With PET-OMAD-S (machine-learned potential), we obtain for YGe2 (P6/mmm) an atomic volume of 20.9 Å³ per atom.
With r2SCAN, we obtain for Mg3ZnV2O8 (R-3m) (-2.4% uniaxial strain along [0001]) an atomic volume of 10.3 Å³ per atom.
Calculations on AlTi2C MAX phase (-3% strain along [1-100], no Poisson relaxation) with r2SCAN yield a DOS within ~0.2 eV of EF of 0.338 states/eV per atom, an E_strain of 13.36 meV atom⁻¹ and a tension-positive uniaxial stress of -10.56 GPa.
With PBEsol+D3, we obtain for Al2CuO4 (P-42m) a DOS within ~0.2 eV of EF of 0.510 states/eV per atom, a degree of spin polarisation around EF of -99.73 % and a highest spin moment of any atom of 0.593 μB.
Calculations on Pb3SeTe2 (C2/c) with HSE06 yield a calculated smallest valence-to-conduction band gap at the same k-point of 1.047 eV.
Calculations on Li3SbS3 (R-3) (ε_biax = +1% in the (0001) plane) with PBEsol yield an atomic volume of 20.0 Å³ per atom.
Calculations on CuIn3As2Se2 (P-4m2) with PET-MAD-S 1.6 (machine-learned potential) yield an atomic volume of 26.4 Å³ per atom.
With HSE12s, we obtain for AsSe2 (R-3m) a DOS within ~0.2 eV of EF of 0.469 states/eV per atom.